Simulation summary

crystal; case; method; remark; net s spin on the atom (in its PAW sphere) [electrons]; net p spin on the atom (in its PAW sphere) [electrons]; net d spin on the atom (in its PAW sphere) [electrons]
amorphous-phase InGaZnO₄; "Ga atom (neighbours O at 1.82, 1.88 and 1.88 Å; nearest metal Zn at 2.84 Å; 1.64 Å from the defect) with the most spin in its sphere at an O vacancy (charge +1; the missing O was bonded to 1 Ga and 3 Zn; nearest metals Ga at 1.6 Å, Zn at 2.0 Å, Zn at 2.7 Å, Zn at 2.8 Å and Ga at 3.6 Å)"; r²SCAN; "a learned potential made the glass; this form is never the stable one in HSE06"; 0.102; 0.127; 0.002